When TlSrHfTaO₆ (space group P4/nmm, no. 129) (temperature: 300) is calculated with HSE06, the lattice thermal conductivity in HSE06 at 300 K in the best direction is 4.31 W/(m K), the mean lattice thermal conductivity with one isotope of each element at 300 K by the Boltzmann equation in HSE06 is 3.91 W/(m K), the share of the heat-carrying phonons' scattering that is by four-phonon collisions at 300 K by the Boltzmann equation in HSE06 is 16.3 %, the free path beyond which half of the heat is carried at 300 K by the Boltzmann equation in HSE06 is 5.0 nm, the lattice thermal conductivity along a at 300 K by the Boltzmann equation in HSE06 is 4.31 W/(m K) and the lattice thermal conductivity along b at 300 K by the Boltzmann equation in HSE06 is 4.31 W/(m K).